{"compound": "silicon substituted on the Al sublattice at the symmetric (112)[1-10] tilt grain boundary in θ-CuAl2", "system": "solute coverage of 1.21 nm⁻²", "method": "r2SCAN meta-GGA", "remark": "may include another fault beside the boundary; a lower structure may exist", "shortest Si–Cu interatomic distance [Å]": 2.36, "shortest Si–Al interatomic distance [Å]": 2.55, "solute-induced expansion normal to the boundary (relative to the clean boundary) [Å]": -0.02}
{"compound": "Si at the Σ11 (113)[1-10] symmetric tilt grain boundary in fcc Cu", "system": "substituting for Cu, 3.14 solute atoms per nm²", "method": "r2SCAN meta-GGA", "shortest Si–Cu interatomic distance [Å]": 2.37, "Bader partial charge on the Si solute [e]": 0.13, "solute-induced expansion normal to the boundary (relative to the clean boundary) [Å]": 0.00}